crystal	space group	system	experimental value	method	remark	result
YNiAl$_{3}$	Pnma, No. 62	-	-	r2SCAN meta-GGA	-	spectral width of the hyperbolic regime 0.00 eV; interband ε$_{2}$ averaged over 800–2500 nm 33
Pd2PtGa	P4/mmm	-	-	r2SCAN meta-GGA	-	free-carrier plasma frequency 4.79 eV; root-mean-square Fermi velocity 3.77 ×10⁵ m/s; electrical resistivity times electron MFP 9.05 ×10⁻¹⁶ Ω m²; lowest free-carrier plasma energy 4.73 eV; maximum Drude plasma frequency 4.93 eV; resistivity × MFP along the best axis 8.62 ×10⁻¹⁶ Ω m²
CsDyZnTe$_{3}$	Cmcm, No. 63	-	band gap 2.12 eV (approximate value)	HSE06 hybrid DFT	4f levels left out	calculated smallest valence-to-conduction band separation at the same k-point 2.09 eV; calculated band-gap energy (incl. SOC) 1.83 eV; calculated min. direct gap (incl. SOC) 1.86 eV
C$_{4}$H$_{10}$Hg$_{2}$O$_{6}$P$_{2}$	P2$_{1}$/c, No. 14	-	-	r2SCAN+rVV10	-	energy above the convex hull 65 meV/atom; cohesion energy 4.17 eV/atom; volumetric mass density 4.16 g/cm³; formation energy with SOC -0.842 eV/atom
Pb2MoO5	C2/m	-	-	r2SCAN meta-GGA	-	K/G 2.17; longitudinal wave speed c$_{L}$ 2.84 km/s; shear wave velocity 1.52 km/s; mean sound speed 1.69 km/s; T$_{D}$ 194 K; minimum lattice thermal conductivity 0.49 W/(m K)
TlFeBr$_{4}$	Pnna, No. 52	-	-	r2SCAN+U+rVV10	-	energy offset ΔE to the next same-spin valence band 0.00 eV
Fe$_{4}$Ir$_{2}$InSi	P-4m2, No. 115	-	-	r2SCAN meta-GGA	-	spontaneous magnetization 1.24 T; electron spin polarisation at ε$_{F}$ -29 %
Sc$_{3}$AgZn$_{8}$	P3m1, No. 156	-	-	r2SCAN meta-GGA	-	Bader volume averaged over Sc sites 12.1 Å3; Bader volume averaged over Ag sites 20.9 Å3; Bader volume averaged over Zn sites 17.0 Å3
NbMoCo	Fddd, No. 70	-	-	r2SCAN meta-GGA	-	imaginary dielectric function ε$_{2}$ (interband only) at 3 eV 24; imaginary dielectric function ε$_{2}$ (interband only) at 5 eV 13
SrRuPdAs$_{2}$	I-4m2, No. 119	-	-	r2SCAN meta-GGA	-	V$_{zz}$ at the Sr nucleus -1.84 ×10²¹ V/m²; asymmetry parameter of the electric field gradient at Sr 0.00; magnitude of the Sr quadrupole coupling constant 13.6 MHz; frequency of the uppermost Sr NQR line 2.27 MHz; V$_{zz}$ at the Ru nucleus -1.99 ×10²¹ V/m²; asymmetry parameter of the electric field gradient at Ru 0.00
LaMoB$_{4}$	Pbam, No. 55	-	-	r2SCAN meta-GGA	-	average QTAIM charge of La 1.56 e; average QTAIM charge of Mo 0.77 e; average QTAIM charge of B -0.58 e
AuZn$_{7}$	Fm-3m, No. 225	-	-	r2SCAN meta-GGA	-	DOS at E$_{F}$ 0.31 per eV per atom
LaTaCo	P4/nmm	-	-	r2SCAN meta-GGA	-	color coordinate L* 77; color coordinate a* 2; yellowness (b*) -5; metric chroma C*$_{ab}$ 6
ruthenium monosulfide (RuS)	P4/nmm, No. 129	-	-	r2SCAN+rVV10	-	ρλ along the worst axis 97.2 ×10⁻¹⁶ Ω m²
alpha′H-C2S	Pnma, No. 62	-	refractive index 1.654 (γ, at 589 nm, greatest principal value), size of the birefringence 0.012 (γ)	r2SCAN shifted to the HSE06 gap	-	static index of refraction (electronic only) 1.70; high-frequency relative permittivity 2.89; real part of the complex refractive index at 589 nm 1.72; long-wavelength birefringence 0.007; birefringence at 589 nm 0.007; Abbe coefficient 58
Fe$_{2}$NbS$_{3}$	P2$_{1}$/m, No. 11	-	-	r2SCAN+rVV10	-	Bader volume averaged over Fe sites 11.5 Å3; Bader volume averaged over Nb sites 13.1 Å3; Bader volume averaged over S sites 24.6 Å3
SrZn$_{3}$Sb$_{3}$	P6$_{3}$/m, No. 176	-	-	r2SCAN+rVV10	-	real relative permittivity (n² − k²) at 633 nm 8.7; optical dielectric constant (imaginary part, 633 nm) 3.2
InSn2I5	I4/mcm	-	-	r2SCAN+rVV10	-	electron occupation of the 5s subshell per indium atom 2.0; In 5s-band center vs. VBM (occupied states) -2.63 eV; electron occupation of the 5p subshell per indium atom 0.9; electron occupation of the 5s subshell per tin atom 1.9; Sn 5s-band center vs. VBM (occupied states) -5.50 eV; electron occupation of the 5p subshell per tin atom 1.7
Li$_{8}$Zn$_{2}$Ge$_{3}$	R-3c, No. 167	-	-	r2SCAN meta-GGA	-	Zn 3d PDOS at E$_{F}$ (states/eV/Zn atom) 0.008; Ge 4s PDOS at E$_{F}$ (states/eV/Ge atom) 0.003; Ge 4p PDOS at E$_{F}$ (states/eV/Ge atom) 0.26
cubic CdNi$_4$Tm	F$\bar{4}$3m	-	-	r2SCAN meta-GGA	-	V$_{zz}$ at the Tm nucleus 0.00 ×10²¹ V/m²; V$_{zz}$ at the Ni nucleus -1.80 ×10²¹ V/m²; asymmetry parameter of the electric field gradient at Ni 0.00; magnitude of the Ni quadrupole coupling constant 7.05 MHz; frequency of the uppermost Ni NQR line 3.52 MHz; V$_{zz}$ at the Cd nucleus 0.00 ×10²¹ V/m²
YbSc$_{3}$(BO$_{3}$)$_{4}$	P-1, No. 2	-	-	r2SCAN meta-GGA	-	energy above the convex hull 12 meV/atom; cohesion energy 6.88 eV/atom; volumetric mass density 4.35 g/cm³; formation energy with SOC -3.236 eV/atom
RhPd5Sn2	Pbam	-	-	r2SCAN meta-GGA	-	free-carrier plasma frequency 2.77 eV; root-mean-square Fermi velocity 2.50 ×10⁵ m/s; electrical resistivity times electron MFP 17.6 ×10⁻¹⁶ Ω m²; lowest free-carrier plasma energy 2.74 eV; maximum Drude plasma frequency 2.79 eV; resistivity × MFP along the best axis 16.8 ×10⁻¹⁶ Ω m²
KNaCaSn	F-43m, No. 216	-	-	r2SCAN meta-GGA	-	nearest-neighbour bond length d(K–Ca) 3.41 Å; nearest-neighbour bond length d(K–Na) 3.41 Å; nearest-neighbour bond length d(Na–Sn) 3.41 Å
silver titanyl phosphate (AgTiO(PO$_{4}$))	C2/c, No. 15	-	-	r2SCAN meta-GGA	-	elastic stiffness constant C$_{44}$ 9.0 GPa; elastic stiffness constant C$_{55}$ 93.1 GPa; elastic stiffness constant C$_{66}$ 42.6 GPa; elastic stiffness constant C$_{15}$ 27.8 GPa; elastic stiffness constant C$_{25}$ 6.9 GPa; elastic stiffness constant C$_{35}$ -26.0 GPa
Sn5SbTe4	I4/m	-	-	r2SCAN+rVV10	metallic, and in good metals electrons carry most of the heat	K/G 1.94; longitudinal wave speed c$_{L}$ 3.51 km/s; shear wave velocity 1.94 km/s; mean sound speed 2.16 km/s; T$_{D}$ 205 K; minimum lattice thermal conductivity 0.42 W/(m K)
C$_{6}$H$_{22}$N$_{4}$O$_{16}$P$_{4}$Zn$_{4}$	P-1, No. 2	-	-	r2SCAN+rVV10 shifted to the HSE06 gap	-	direct-transition absorption onset at α = 1 × 10⁴ cm⁻¹ 6.86 eV; calculated energy difference ΔE (absorption onset minus band gap) 0.53 eV; direct-transition absorption onset at α = 10 × 10⁴ cm⁻¹ 7.60 eV; linear absorption coefficient (direct transitions, 589 nm) 0.00 per μm; photovoltaic efficiency limit of a 0.5 μm film from direct optical transitions 0.0 %
SrEu2V2O8	R-3m	-	-	r2SCAN meta-GGA	-	mean atomic volume 13.7 Å3/atom
ordered Cd$_{0.75}$Zn$_{0.25}$Te	P-43m, No. 215	-	-	r2SCAN+rVV10	-	mean atomic volume 32.9 Å3/atom
Hf$_{4}$Ru$_{5}$In	P4/mmm, No. 123	99Ru Mössbauer effect	-	r2SCAN meta-GGA	-	average isomer shift relative to Ru metal -0.23 mm/s
RhCuGa$_{6}$	Cmmm, No. 65	-	-	r2SCAN meta-GGA	-	free-carrier plasma frequency 6.16 eV; root-mean-square Fermi velocity 8.01 ×10⁵ m/s; electrical resistivity times electron MFP 11.0 ×10⁻¹⁶ Ω m²; lowest free-carrier plasma energy 4.87 eV; maximum Drude plasma frequency 7.07 eV; resistivity × MFP along the best axis 8.89 ×10⁻¹⁶ Ω m²
K$_{5}$PoO$_{6}$	C2/m, No. 12	-	-	r2SCAN meta-GGA	-	mean atomic volume 18.1 Å3/atom
CaIn$_{5}$S$_{8}$	F-43m, No. 216	-	-	r2SCAN+rVV10	-	average QTAIM charge of Ca 1.51 e; average QTAIM charge of In 1.36 e; average QTAIM charge of S -1.04 e